DFT results

crystal; space group; case; method; remark; result
gaseous MoOS; -; name: oxosulfidomolybdenum; B2GP-PLYP-D3(BJ)//ωB97X-D3(BJ); not checked against measurements; "adiabatic IE 8.07 eV; E(neutral) − E(anion) with both at the neutral equilibrium geometry 1.87 eV; adiabatic EA 2.17 eV; VDE (anion) 2.43 eV"
a-In-Ga-O (In:Ga = 1:2) containing an F_i defect; -; site of a twofold-coordinated fluoride anion at charge -1, F–Ga and F–In distances of 1.94 and 2.28 Å respectively, Fermi energy at the conduction band edge, with respect to ½F2; DD-PBE0; "a learned potential made the glass; not checked against measurements; one site in one model; includes a lasting rearrangement of the glass"; E_f (q = -1) -4.13 eV
nitrogen-doped silicon (Fd-3m) with a substitutional dopant concentration of 7.7×10²⁰ cm⁻³ (1.56 at.%); -; ordered neutral dopants, r2SCAN lattice parameters of the pristine host, site symmetry 3m, spin-orbit coupling neglected; TASK on r2SCAN geometries; "not checked against measurements; another form is close in energy, and other methods may prefer it; one dopant per cell can't show mixed charge states"; number of free charge carriers in the host bands per impurity atom 0.00
two-atom system of uncharged Ti and Xe in free space; -; collision treated classically, repulsive wall only, lowest state found, as a function of relative translational energy; scalar-relativistic PBE0; not checked against measurements; "momentum-transfer cross section at 100 eV 4.97 Å²; momentum-transfer cross section at 300 eV 2.97 Å²; momentum-transfer cross section at 1000 eV 1.49 Å²; momentum-transfer cross section at 3000 eV 0.762 Å²"
InGaZnO4 (amorphous, quench rate = 3 K/ps); -; "O atom (bonded to 1 In and 2 Ga; 2.58 Å from the defect) at an O vacancy holding one H (charge +1; as H on metal; the missing O was bonded to 2 In and 1 Ga; nearest metals Ga at 1.9 Å, In at 2.0 Å, In at 2.4 Å, Ga at 3.3 Å and Zn at 3.4 Å)"; r²SCAN; "such values missed their lab check; a learned potential made the glass"; "¹⁷O quadrupole coupling C_Q (eQV_zz/h) 5.31 MHz; EFG tensor asymmetry 0.48"
gas-phase reaction Ti(NMe2)3(NEt2) → Ti(NHEt)(NMe2)3 + C2H4; -; -; r2SCAN-D4//PBE0-D3(BJ); not checked against measurements; HTS − H_reactants at 298 K, single step 254.3 kJ mol⁻¹
isolated Ir adatom on strained Ta(110) (in-plane εxx = εyy = −3%); -; -; r2SCAN+rVV10; not checked against measurements; activation energy for adatom hopping along the easiest direction 0.755 eV
HCHO adsorbed on the Ru (10-11) facet; -; -; optB88-vdW//rev-vdW-DF2; the same calculation in rev-vdW-DF2 missed its lab check on binding energies; "ΔG_ads (harmonic approximation, 200 °C, 10 Pa) -0.57 eV; ΔG_ads (harmonic approximation, 300 °C, 10 Pa) -0.30 eV; ΔG_ads (harmonic approximation, 400 °C, 10 Pa) -0.04 eV"
wurtzite aluminum nitride; -; H-H pair (H_i–H_i), charge -1, spin 1/2, about C3v symmetry, nucleus: N with 4 Al at 1.88 to 1.90 Å, 2.36 Å from the atom with the most spin, mean of 3 alike; HSE06; this charge is never the stable one; spin-up minus spin-down p occupation in the atom's PAW sphere 0.031 electrons
t-phase Hf0.5Zr0.5O2 (P42/nmc) doped with 6.25% Ga (cation-site basis) and 3.12% F (anion-site basis); -; zero external stress, random alloy modelled by one Hf15Zr15Ga2O62F2 SQS; PBEsol; "the same calculation in r2SCAN+rVV10 missed its lab check; the tetragonal cell is distorted, and is tetragonal only on average; the cell is held, and may deform if free; the atoms moved further after the cell was relaxed, which leaves some stress"; "mean static k value at fixed strain 37.4; lowest principal static κ at fixed strain 19.8; intermediate principal clamped static permittivity ε^S 40.3; largest principal low-frequency dielectric constant, clamped (fixed strain) 52.0"
AlEt3 adsorbed on dried amorphous SiO2, with strained, exposed Si and 1.4 free OH per nm²; -; coverage 0.69 per nm², reacted: split into AlC4H10 (on O) and C2H5 (on Si), 1 Al-C bond opened; r2SCAN+rVV10; "this method missed its lab check; one small patch, and a learned potential made the glass; counts from the monomer, though the vapour can be largely dimers; the surface is metastable, as it has a lower form; other products may be lower"; reactive adsorption energy relative to the gas-phase molecule (negative = exothermic) -4.01 eV
thermal atomic layer deposition of TaSi2 from TaF5, followed by SiCl4 and then H2, on the Si-terminated TaSi2(10-12) surface; -; doses: 10 Pa for 2 s then 100 Pa for 10 s then 100 Pa for 10 s, with 5 s purges; a mean-field microkinetic model on optB88-vdW//rev-vdW-DF2 (worse than guessing on published processes); "this model missed its lab check; some by-products' volatility is assumed; no growth of TaSi2; that may be false, as this functional puts deposition too far uphill"; "net GPC (Si, 300 °C) 0.015 atoms/nm²; net GPC (Ta, 300 °C) 0.025 atoms/nm²"
dangling bond of Ge3≡Ge• type near the Ge(001)/HfO2 interface; -; 0.7 Å into the Ge from interface 2, the lower (001) face of Ge against HfO2, total charge 0, reaction: Ge• + H2 → Ge-H + H; HSE06 + transition-state theory with a kT/h prefactor; "one path at one site in one model; the released atom ends up bonded, not free; an end point may not be fully relaxed; may include a change elsewhere in the stack; more than one step, with one saddle converged; not checked against measurements"; "log10(k_rev/s⁻¹) with zero-point energy correction at 125 °C 6.8; log10(k_rev/s⁻¹) with zero-point energy correction at 400 °C 9.5"
zinc-blende SiGe; -; Ga-vacancy pair (Ga_Si–V_Si), alloy with ordered site occupancy, spin-only moment 0 μ_B at charge state -1, 1 μ_B at charge state -2; HSE06; "the same atoms are lower as another defect; the spin is unsure; the pair isn't bound at some charges; such barriers missed their lab check, and real ones can be far lower"; "Marcus barrier height for electron trapping at the defect with charge -1 0.18 eV; Marcus barrier height for hole trapping at the defect with charge -2 0.69 eV"
Sc3GaC; Pm-3m; r2SCAN structure; r2SCAN with spin–orbit coupling + Boltzmann transport with a constant mean free path; "not checked against measurements; its Fermi surface is small, so slight doping could change this greatly"; "transverse ordinary magnetoresistance Δρ/ρ0 (three-axis mean, B × mean free path = 100 T·nm) 5.6 %; transverse ordinary magnetoresistance Δρ/ρ0 (three-axis mean, B × mean free path = 1000 T·nm) 200 %; orbital Δρ∥/ρ0 averaged over three axes at Bℓ = 100 T·nm 1.4 %; orbital Δρ∥/ρ0 averaged over three axes at Bℓ = 1000 T·nm 12 %"
β-Si3N4(0001) with 6.0 OH and 6.0 NH per nm², carrying the product of O-H* + MoF6 → O-MoF5* + HF; -; reaction MoF5* + H2 → MoHF4* + HF, supercell area of 1.50 nm²; r2SCAN+rVV10; "not checked against measurements; the slab has a lower form"; "transition-state energy relative to the adsorbed state 1.38 eV; ΔE‡ relative to the separated reactants 1.32 eV; ΔE_rxn (separated reactants → adsorbed products) 0.59 eV; energy of the separated products relative to the separated reactants 1.22 eV; energy of desorption of the volatile product 0.63 eV"
ZrCu2Zn; No. 225; crystal structure from r2SCAN; r2SCAN with spin–orbit coupling + Boltzmann transport with a constant relaxation time; the same calculation in r2SCAN missed its lab check on Hall coefficients for a constant mean free path; initial slope dρ_H/dB of the ordinary Hall resistivity at 295 K (negative if electron-like) 1.06 ×10⁻¹⁰ m³/C
near-interface Si dangling bond with two C and one N back-bonds at nitrided SiO2 on 4H-SiC(11-20); -; 0.6 Å into the 4H-SiC from interface 1, total charge 0, reaction: Si• + HF → Si-F + H; r2SCAN + harmonic transition-state theory; "one path at one site in one model; the products have a lower arrangement; only H's modes are counted; no tunnelling; not checked against measurements"; "hydrogen/deuterium rate ratio of the back reaction at 125 °C 1.2; hydrogen/deuterium rate ratio of the back reaction at 400 °C 1.3"
vacuum-separated HfO2 (001) slab containing 6 cation planes and constructed from the tetragonal structure (space group P42/nmc); -; orientation referred to a 3.6 Å × 3.6 Å × 5.2 Å cell, in-plane strain εxx = εyy = -1.5%, uncovered faces; one-shot HSE06 on r2SCAN+rVV10 orbitals and geometries; not checked against measurements; "surface energy per unit area (mean of both faces, relative to the equally strained crystal) 1.30 J m-2; E − E_bulk(monoclinic P21/c, unstrained) 519.4 meV per cation; E_rel of the parent bulk at equal strain (ref. unstrained bulk m-phase, P21/c) 186.1 meV per cation"
an isolated pair of neutral K and Ni atoms; -; lowest electronic state found, relative to the separate atoms; scalar-relativistic MP2; not checked against measurements; "interaction potential at an internuclear distance of 0.5 Å 1014.5 eV; interaction potential at an internuclear distance of 0.6 Å 539.4 eV; interaction potential at an internuclear distance of 0.7 Å 293.3 eV; interaction potential at an internuclear distance of 0.8 Å 168.4 eV; interaction potential at an internuclear distance of 0.9 Å 101.4 eV; interaction potential at an internuclear distance of 1 Å 62.52 eV"
the reaction Ti(CH3)Cl2* → TiCl2* + CH3* on Si-terminated C54-TiSi2(111); -; -; harmonic transition-state theory on RPBE//rev-vdW-DF2; a pose that displaces a surface atom is lower; "log10 of the forward rate constant in s⁻¹ at 200 °C 13.0; log10 of the forward rate constant in s⁻¹ at 300 °C 13.1; log10 of the forward rate constant in s⁻¹ at 400 °C 13.1"
bare Mo(110); -; "bis(cyclopentadienyl)dihydridomolybdenum adsorbed on a full inhibitor layer of acetylacetone (enol) (bound by Hacac → C5H7O2* + ½ H2; 3.3 per nm²), less one molecule per cell,, 1.54 nm² cell"; r2SCAN+rVV10; not checked against measurements; adsorption energy for molecular (undissociated) adsorption, negative if favorable -0.83 eV
YRhSn; No. 189; crystal structure from r2SCAN; PBEsol; -; "resistivity–mean free path product for transport along a, constant-λ approximation 27.5 ×10⁻¹⁶ Ω m²; ρ₀λ product along c (constant mean free path approximation) 12.2 ×10⁻¹⁶ Ω m²; ρλ product (constant mean free path, from the direction-averaged conductivity) 19.4 ×10⁻¹⁶ Ω m²"
amorphous SiO2 (OH/Si = 1/6, modeled as Si36O75H6); -; one HF molecule; transition-state theory on r2SCAN+rVV10; "not checked against measurements; the glass is a bond-switching model; may hold only below about 10^1 Pa; uncertain by an order of magnitude or more; a real film may be far more permeable; in some cells a lower path may be missing"; common logarithm of the infinite-dilution permeability in mol m⁻¹ s⁻¹ Pa⁻¹ at T = 25 °C (median of 5 supercells) -15.4
MFM capacitor at 0 V (ferroelectric: tetragonal P4mm BaTiO3 (001), both electrodes: Ir (001)); -; 16 cation planes thick, ending in TiO2 below and BaO above, fcc Ir strained to fit the film, abrupt single-domain model, polarized toward the top interface; LDA on r2SCAN+rVV10 geometries; "not checked against measurements; a band edge may be pinned at the Fermi level"; through-thickness electric field in the film (positive along P, negative against it) 1.3 MV/cm
CH3NCH adsorbed on Si/Ti-terminated Ti5Si3(0001); -; -; rev-vdW-DF2; "this method missed its lab check; the program warned about an electronic state"; E_f [CH4(g)/NH3(g)/H2(g) reference] 0.02 eV
Al2O3 on cation-terminated In0.5Ga0.5As(001); -; "O atom (bonded to 2 Al at 1.75 Å and 1 In at 2.15 Å; 1.3 Å into the amorphous Al2O3 from the interface) in a stack"; HSE06; "one small model of the interface; the alloy is an ordered stand-in"; ground-state intrinsic atomic orbital charge q_IAO of O -0.90 e
AlN with dual cation substitution by Ca (25%) and Zr (25%) in the layered-hexagonal (h-BN-type) phase, layers held planar; -; zero external stress, random alloy modelled by one Al24Ca12Zr12N48 SQS; r2SCAN+rVV10; -; "mean Bader charge on Al atoms 2.49 e; mean Bader charge on Ca atoms 1.41 e; mean Bader charge on Zr atoms 2.29 e; mean Bader charge on N atoms -2.17 e"
rutile SnO2; P42/mnm; Na on Sn's site, charge -3, no free-carrier scattering, 1e20 defects/cm³; PBEsol (partly with r2SCAN force constants) + T-matrix and Boltzmann transport; "the same calculation in r2SCAN missed its lab check on dopants that give free carriers; the defect's scattering is probably a little low; the change in the bonds probably reaches beyond the atoms calculated"; "κ_lat perpendicular to c at 300 K 24.1 W/(m K); κph(300 K) along c 32.5 W/(m K)"
gas-phase reaction RuO4 + SiH(OSiH3)3 → RuO2(OSi(OSiH3)3)(OH); -; "second reactant: a molecular model of a hydride; surface modeled: silica"; transition-state theory with Eckart tunneling on PW6B95-D3(BJ)//ωB97X-D3(BJ); not checked against measurements; "log₁₀[k∞(100 °C)/(cm³ molec⁻¹ s⁻¹)] -18.0; log₁₀[k∞(200 °C)/(cm³ molec⁻¹ s⁻¹)] -17.2; log₁₀[k∞(300 °C)/(cm³ molec⁻¹ s⁻¹)] -16.6; log₁₀[k∞(400 °C)/(cm³ molec⁻¹ s⁻¹)] -16.2"
YNiGa4; No. 63; DFT-r2SCAN optimised structure, a0 < c0 < b0; HSE06; -; ballistic-limit conductance per cross-sectional area, current crossing the (111) plane 0.512 ×10¹⁵ S/m²
an isolated pair of neutral As and In atoms; -; lowest electronic state found, spin-unrestricted; scalar-relativistic Hartree-Fock; unlike r2SCAN's; "2M_S at R = 0.4 Å 2; 2M_S at R = 0.7 Å 2"